First-principles data

formula; space group; case; theory; remark; result
the aqueous cleavage of the Sc-N bond of Sc(OH)2(H2O)-NHSc(OH)2(H2O) (a cluster model of ScN) by OH⁻; -; 3 further explicit waters, etchant at 1 mol/L, hydrolysis; LC-ωPBE-D3(BJ)/SMD//B3LYP-D4; "this method missed its lab check; the change with temperature is unreliable; the metal has fewer neighbors than in many solids, so may react far more easily than its film; the metal may hold too few waters; ωB97M-V's barriers on metals are below measured ones; forms with a further bridge, which can be much lower, were left out"; log10 of the Eyring rate per bond in s⁻¹ (80 °C, 1 mol/L of etchant) 6.8
interface between NaCl-type TiC(001) and fcc Rh(111); -; listed from the bottom up, matched at 10:15 surface cells, strained by up to 1%, each crystal's close-packed rows turned from the last one's by 4°; LAK + Landauer transport; "the same calculation in r2SCAN missed its lab check on sharp joins of pure metals; an idealized interface"; "specific resistance 3.42 fΩ m²; mean electron reflection probability (incident from the lower TiC) 38.4 %; mean electron reflection probability (incident from the upper Rh) 91.5 %; Landauer conductance per area 0.1901 ×10¹⁵ S/m²"
NbAl3; I4/mmm; (001) face, D022 structure, 17.1 Å slab, relaxed in the 1×1 cell, cut between atomic planes 2.14 Å apart, with Al outermost on one side and Nb and Al on the other, on the side cut with Al outermost, for the Nb atom 2.09 Å below the outermost atom; DFT (r2SCAN); may depend on the slab's thickness; "outward displacement from the bulk site 0.02 Å; lateral displacement from the bulk site 0.00 Å; Bader charge -0.58 e; shortest Nb-Al distance 2.71 Å"
bare Ir(111) slab; -; Si atom (bonded to H and 3 N) of intact adsorbed SiH(NMe2)3, coverage 0.98 per nm²; r²SCAN on r²SCAN+rVV10 geometries; at best metastable, as a reacted form is lower; "Bader charge of Si (ground state) 2.94 e; Bader charge of Si (with the core hole, counting its charge) 2.57 e; adsorbate's gain of Bader electrons with the core hole (which overstates the charge transfer) 0.59"
SiO2(101) (α-cristobalite, 4.9 single silanols/nm²); -; "reaction O-SiH(NMe2)2* + NH2 → O-Si(NMe2)2* + NH3 (hydrogen abstraction by a radical; following O-H* + SiH(NMe2)3 → O-SiH(NMe2)2* + HNMe2; the grafted Si is bonded to one O of the surface), 1.63 nm² cell"; HSE06-D3(BJ)//r²SCAN+rVV10 with a ωB97M-V cluster correction; "not checked against measurements; depends by tenths of an eV on whether the radical is hydrogen-bonded; depends on whether the radical takes a hydrogen bond"; "activation barrier (from the adsorbed state) 0.18 eV; transition-state energy (relative to the separated reactants) -0.13 eV; reverse barrier (from the adsorbed products) 1.00 eV; overall barrier (largest rise from any state to a later one, desorption included) 0.54 eV"
gaseous BCl2(OPh); -; name: dichloro(phenoxy)borane; ωB97M-V//ωB97X-D3(BJ); -; root-mean-square radius of the extra electron's orbital in the relaxed anion 1.9 Å
monoclinic HfO2; P2_1/c; oxygen interstitial next to an oxygen interstitial (O_i–O_i), charge -1, spin 1/2, about C1 symmetry, nucleus: O with 3 Hf at 2.03 to 2.11 Å and 1 O at 2.27 Å, 2.27 Å from the atom with the most spin; hybrid DFT (HSE06); this charge is never the stable one; "principal ¹⁷O hyperfine value (smallest in size) 1.54 MHz; principal ¹⁷O hyperfine value (middle in size) 1.89 MHz; principal ¹⁷O hyperfine value (largest in size) -11.4 MHz; core-polarization part of the isotropic ¹⁷O hyperfine coupling 3.44 MHz"
La_Hf in an MIM capacitor (monoclinic HfO2(010) dielectric, Mo(110) electrodes, 5.6 extra O/nm²); -; 5.3 Å from the electrode's outer plane at interface 1, in the monoclinic HfO2, at a site bonded to 7 O, 9.4×10¹³ per cm²; LAK; one site in one model; "charge state at the electrode's Fermi level -1 e; number of Bader electrons that the electrode gains from the defect -0.41; Bader charge of the La atom 2.17 e"
gaseous Ru(Me-amd); -; name: (N,N'-dimethylacetamidinato)ruthenium; ωB97M-V//ωB97X-D3(BJ); a ground state's spin is unsure; electronic energy of the doublet relative to the quartet 0.05 eV
F_O in a-InGaZnO4 (cooling rate 270 K/ps); -; at an O site originally bonded to Zn at 1.93 Å, In at 2.06 Å, In at 2.13 Å, Fermi level at the conduction band minimum, against ½F2 and ½O2; DFT (r2SCAN); "a learned potential made the glass; not checked against measurements; one site in one model"; formation energy (charge +1) -1.73 eV
an O vacancy near the interface of amorphous SiO2 on amorphous InGaZnO4 (model 2); -; 2.3 Å into the amorphous InGaZnO4 from interface 1, total charge +1, reaction: H in the O vacancy → the vacancy + H on a nearby anion; DFT (r2SCAN); "one path at one site in one model; may include a change elsewhere in the stack; the products have a lower arrangement; the end differs between HSE06 and r2SCAN; not checked against measurements"; "reverse barrier 1.52 eV; reaction energy (final less initial state) -0.13 eV"
the reaction Ir(CH2CHCH2)* + H* → Ir* + CH3CHCH2* on Si-terminated IrSi(011) (axes b < a < c); -; -; optB88-vdW//rev-vdW-DF2; "the same calculation in rev-vdW-DF2 missed its lab check; the saddle is only one stage's, and another may be higher; the barrier may be far too high, as the path may not begin at the reactant's lowest pose; DFT didn't follow the whole path"; activation barrier from the separately adsorbed reactants 1.57 eV
pyrrole adsorbed on Si(100)-(2×1), with one Cl on each dimer atom; -; coverage 0.85 per nm², intact; r²SCAN+rVV10; -; "net Bader charge on the adsorbate 0.04 e; vacuum level shift on adsorption 0.16 eV"
amorphous In-Ga-Zn oxide (In:Ga:Zn = 2:1:1); -; "O atom (bonded to 2 In and 2 Ga; to 1 In and 2 Ga without the defect; 3.04 Å from the defect) at an O vacancy holding one H (charge +1; as H on metal; the missing O was bonded to 1 In, 1 Ga and 2 Zn; nearest metals In at 1.9 Å, Zn at 2.0 Å, Zn at 2.1 Å, Ga at 2.2 Å and Ga at 3.6 Å)"; DFT (r2SCAN); "such values missed their lab check; a learned potential made the glass"; "quadrupole coupling C_Q of ¹⁷O 4.04 MHz; field-gradient asymmetry η 0.53"
fluorinated (-111)-oriented slab of monoclinic ZrO2 with 18.0 × 10¹⁴ fluorine atoms per cm²; -; reaction Zr* + 4 F* + 3 HI(g) → Zr vacancy + ZrFI3(g) + 3 HF(g) at a top Zr atom (originally bonded to already come out onto the surface, 6.4 Å from its site, and has 6 F), in a rebuilt form of the surface, 1.33 nm² cell; rev-vdW-DF2//r²SCAN+rVV10; "r2SCAN+rVV10 missed its lab check on which materials etch; the surface has many rebuilt forms, and lower ones may exist; the surface is metastable, as it has a lower form"; overall reaction energy per atom removed 3.05 eV
one Si atom + free-standing SV graphene (one C vacancy); -; where it lands; r²SCAN+rVV10; -; "distance from the sheet's mid-plane 0.90 Å; Bader charge of Si 2.33 e; magnetic moment in the PAW sphere of Si 0.00 μB; shortest distance from the guest Si to the sheet's C 1.74 Å; largest displacement of an atom of the sheet 0.78 Å; net spin moment 0.00 μB"
aqueous reaction HF + H8O13Si8 (SMILES O[Si]12O[SiH]3O[SiH]4O[SiH]5O[SiH](O3)O[SiH](O[SiH](O5)O[SiH](O4)O1)O2) → H9FO13Si8 (SMILES O[SiH]1O[SiH]2O[SiH]3O[SiH](O1)O[SiH]1O[SiH](O3)O[SiH](O2)O[Si](O)(F)O1); -; undissociated molecules at 1 mol/L in pure water, no explicit solvent; LC-ωPBE-D3(BJ)/SMD//B3LYP-D4; "checked against only a few measurements; the continuum hydrates HF too weakly"; Gibbs energy of reaction at 25 °C -4.6 kJ/mol
Ru(0001) (clean surface); -; "reaction Ru(EtCp)2 → C14H17Ru* + H* (by C-H scission; Ru(EtCp)2 = bis(ethylcyclopentadienyl)ruthenium) at a full inhibitor layer of 1,2,4-triazole (bound by triazole → C2H3N3*; 3.8 per nm²), less one molecule per cell,, 1.57 nm² cell"; r²SCAN+rVV10; -; "reacting C-H distance at the transition state 1.49 Å; reacting H-Ru distance at the transition state 1.67 Å; reacting C-Ru distance at the transition state 2.69 Å"
non-crystalline In–Ga–Zn oxide with [In]:[Ga]:[Zn] = 1:1:4; -; Zn atom (bonded to 4 O at 1.96 to 1.99 Å), defect-free, quenched sample 3; HSE06 on r²SCAN geometries; "such values missed their lab check; a learned potential made the glass"; quadrupole coupling C_Q of ⁶⁷Zn 14.3 MHz
gaseous Mo(O2CH); -; name: (formato)molybdenum; ωB97X-D3(BJ); -; "shortest Mo-O distance (center to ligand) 2.053 Å; longest Mo-O distance (center to ligand) 2.649 Å; O-Mo-O angle 55 degrees"
two-atom system of uncharged Ga and Te in free space; -; lowest electronic state found, classical scattering by the repulsive part of the potential, by centre-of-mass energy; scalar-relativistic Hartree-Fock; not checked against measurements; "momentum-transfer cross section (at 100 eV) 4.61 Å²; momentum-transfer cross section (at 300 eV) 2.94 Å²; momentum-transfer cross section (at 1000 eV) 1.65 Å²; momentum-transfer cross section (at 3000 eV) 0.859 Å²"
gas-phase ion-pair formation e⁻ + SiH(NHtBu)2 → SiH(NHtBu)⁻ + NHtBu⁺ (rearranged) + e⁻; -; -; PBE0-D3(BJ)//ωB97X-D3(BJ); not checked against measurements; thermochemical threshold energy at 0 K 7.36 eV
symmetric tilt grain boundary (103)[010] of C11b-type WSi2; -; -; PBEsol + Landauer transport; "the same calculation in r2SCAN missed its lab check on pure metals' clean boundaries; sensitive to the cell, as the crystal has few channels"; "specific resistance 6.16 fΩ m²; mean electron reflection probability 51.2 %; Landauer conductance per area 0.08312 ×10¹⁵ S/m²"
the aqueous conversion of [WO3(C2H4NO2)(OH)]²⁻ (distorted octahedral, singlet, ligand bound by 1 amine N and 1 carboxyl O) to [WO2(C2H4NO2)(OH)3]²⁻ (octahedral, singlet, ligand bound by 1 amine N); -; "balanced by liquid water; ligand, in any protonation state: glycinate"; LC-ωPBE-D3(BJ)/SMD//B3LYP-D4 with no outer waters; not checked against measurements; standard Gibbs energy change at 25 °C 23.8 kJ/mol